| crystal | case | functional | density of states within about 0.4 eV of the Fermi level [states/eV per atom] |
|---|---|---|---|
| Cr3Si-type triniobium aluminide | substitutional Y impurity at the Nb site (Y_{Nb}), 1 in 24 | GGA-PBEsol | 1.197 |